Calculated properties

Formula; Case; Theory; Remark; Result
Ta at the Σ3 (111)[1-10] symmetric tilt grain boundary in bcc Mo; substituting for Mo, 1.45 solute atoms per nm²; LAK + Landauer transport; "the same calculation in r2SCAN missed its lab check on pure metals' clean boundaries; the solute hardly binds there; the solute's site lies off the boundary plane; may not be converged"; "specific resistance added to the clean boundary's 0.006 fΩ m²; specific resistance 0.813 fΩ m²; mean electron reflection probability 48.6 %; Landauer conductance per area 0.5974 ×10¹⁵ S/m²"
Co at the Σ27 (115)[1-10] symmetric tilt grain boundary in fcc Cu; Cu-site substitution, solute areal density 1.0 nm⁻²; PBEsol + Landauer transport; "the same calculation in r2SCAN missed its lab check on pure metals' clean boundaries; may depend on the cell's size; the solute hardly binds there; the solute's site lies off the boundary plane; what a magnetic solute adds depends strongly on the functional; may not be converged; the boundary changed form in its last relaxation"; "specific resistance added to the clean boundary's 0.091 fΩ m²; specific resistance 0.212 fΩ m²; mean electron reflection probability 19.4 %; Landauer conductance per area 0.9131 ×10¹⁵ S/m²"
P at the Σ5 (310)[001] symmetric tilt grain boundary in fcc Ir; interstitial, 1.07 solute atoms per nm²; r2SCAN + Landauer transport; "this method missed its lab check on pure metals' clean boundaries; may not be converged"; "specific resistance added to the clean boundary's -0.012 fΩ m²; specific resistance 0.777 fΩ m²; mean electron reflection probability 61.4 %; Landauer conductance per area 0.7899 ×10¹⁵ S/m²"
carbon interstitial at the Σ75 asymmetric grain boundary (3 -4 0)/(2 -11 10) in face-centered cubic rhodium, misorientation angle 52.2°; site 2 of 141, sorted from most to least stable with an ML potential, 0.92 solute atoms nm⁻²; LAK + Landauer transport; the same calculation in r2SCAN missed its lab check on pure metals' clean boundaries; "specific resistance added to the clean boundary's 0.019 fΩ m²; specific resistance 0.422 fΩ m²; mean electron reflection probability (incident from the (3 -4 0) grain) 49.9 %; mean electron reflection probability (incident from the (2 -11 10) grain) 49.5 %; Landauer conductance per area 1.178 ×10¹⁵ S/m²"
interstitial H at the asymmetric 70° grain boundary (10 -6 -4 1)/(8 -6 -2 -9) in hcp Ru; site ranked 3 of 112 from the most stable by a learned potential, 0.99 solute atoms per nm²; PBEsol + Landauer transport; the same calculation in r2SCAN missed its lab check on pure metals' clean boundaries; "specific resistance added to the clean boundary's -0.012 fΩ m²; specific resistance 0.751 fΩ m²; mean electron reflection probability (incident from the (10 -6 -4 1) grain) 51.1 %; mean electron reflection probability (incident from the (8 -6 -2 -9) grain) 57.1 %; Landauer conductance per area 0.7208 ×10¹⁵ S/m²"